{"compound": "InGa2As2Sb", "space_group": "P3m1", "system": "+1.5% isotropic strain within the (0001) plane", "method": "PBEsol", "out-of-plane strain ε⊥ for the (0001) orientation [%]": -0.814}
{"compound": "alpha-beryllium oxide", "system": "under uniaxial strain of +1% in the [11-20] direction", "method": "GW (G0W0 from PBE)", "calculated band-gap energy [eV]": 10.29, "measured": "unstrained BeO (P63mc): band gap = 10.6 eV"}
{"compound": "PdPt3", "space_group": "Fm-3m", "method": "PBEsol", "mean atomic volume [Å^3/atom]": 15.0}
{"compound": "ZrSiC2", "space_group": "P3m1", "method": "PET-OMAD-S (machine-learned potential)", "mean atomic volume [Å^3/atom]": 13.2}